BaNiS₂ in P4/nmm, #129
functional: r2SCAN
largest site-resolved magnetic moment: 1.09 μ_B
magnetization: 0.00 T
energy of the lowest non-ferromagnetic order relative to the ferromagnetic state: -48 meV per magnetic atom

perovskite RbVF₃
functional: r2SCAN+rVV10
largest site-resolved magnetic moment: 2.25 μ_B
magnetization: 0.00 T
energy of the lowest non-ferromagnetic order relative to the ferromagnetic state: -46 meV per magnetic atom